Computed values

## triclinic Cl1 Mo1 Re1 S3 (space group P-1)
r2SCAN+rVV10 results
density: 6.04 g/cm³
energy above competing phases: 37 meV/atom
cohesive energy: 4.91 eV/atom

## Hf3TaNi2 (space group Fd-3m)
r2SCAN, Reuss's bound at 300 K results
Reuss bulk modulus at 300 K by r2SCAN: 153.2 GPa